RPBE run on single platinum adatom at a close-packed step of Mo(110) finished: step attachment energy at the ascending step edge, relative to the terrace (negative if bound to the step) = -0.267 eV
GGA-PBEsol run on lone rhodium adatom at an A step on Rh(111) whose edge has titanium in every second site (remark: the added element's arrangement is assumed) finished: step attachment energy at the ascending step edge, relative to the terrace (negative if bound to the step) = -1.401 eV
RPBE run on single Cu adatom at an A step (with a square microfacet) of Al(111) finished: step attachment energy at the ascending step edge, relative to the terrace (negative if bound to the step) = -0.780 eV
RPBE run on Cu/Cu(100), single adatom at a close-packed step with alternating Cu and Sn edge atoms (remark: the adatom is metastable, as it's lower once it enters or rearranges the surface; the added element's arrangement is assumed) finished: step attachment energy at the ascending step edge, relative to the terrace (negative if bound to the step) = -0.293 eV
GGA-PBEsol run on lone iridium adatom at a B step on Ir(111) whose edge has silver in every second site (remark: the adatom is metastable, as it's lower once it enters or rearranges the surface; the added element's arrangement is assumed) finished: step attachment energy at the ascending step edge, relative to the terrace (negative if bound to the step) = -1.041 eV
GGA-PBEsol run on adsorbed Mo monomer at a type-B step (triangular microfacet) on Ru(0001) finished: step attachment energy at the ascending step edge, relative to the terrace (negative if bound to the step) = -0.715 eV
RPBE run on single Mo adatom at an A step (with a square microfacet) of Co(0001) (remark: functionals disagree on its spin) finished: step attachment energy at the ascending step edge, relative to the terrace (negative if bound to the step) = -0.849 eV
r2SCAN+rVV10 run on adsorbed Mo monomer at a type-B step (triangular microfacet) on Pt(111) (remark: the adatom is metastable, as it's lower once it enters or rearranges the surface; the slab's magnetism may be an artefact) finished: step attachment energy at the ascending step edge, relative to the terrace (negative if bound to the step) = -1.137 eV
r2SCAN+rVV10 run on a single Os adatom at an A step (with a square microfacet) of Os(0001) finished: step attachment energy at the ascending step edge, relative to the terrace (negative if bound to the step) = -1.628 eV
RPBE run on single iridium adatom at a close-packed step of W(110) finished: step attachment energy at the ascending step edge, relative to the terrace (negative if bound to the step) = -0.059 eV
RPBE run on single ruthenium adatom at a close-packed step of Ta(110) finished: step attachment energy at the ascending step edge, relative to the terrace (negative if bound to the step) = -0.624 eV
r2SCAN+rVV10 run on single Ru adatom at an A step (with a square microfacet) of Ni(111) finished: step attachment energy at the ascending step edge, relative to the terrace (negative if bound to the step) = -1.218 eV